| Compound | Space group | System | Theory | Remark | Result |
|---|---|---|---|---|---|
| BaYF5 | C2/c | Eu substituting for Y, 1 in 4 | HSE06 | doubtful | calculated widest band gap in the vicinity of the Fermi level 5.378 eV |
| CdHg2Se3 | Cc | Ga substituting for Hg (site 2 of 2), 1 in 12 | HSE06 | - | calculated widest band gap in the vicinity of the Fermi level 0.314 eV; calculated HOMO-LUMO gap 0.000 eV |
| SrZrP2O8 | P-1 | Hf substituting for Zr, 1 in 4 | DD-RSH-CAM | - | calculated widest band gap in the vicinity of the Fermi level 8.553 eV; calculated HOMO-LUMO gap 8.553 eV |
| Al3As2GaSb2 | P-4m2, no. 115 | Zn atom occupying a Ga lattice site, 1-in-4 replacement | HSE06 | - | calculated widest band gap in the vicinity of the Fermi level 1.346 eV; calculated HOMO-LUMO gap 0.000 eV |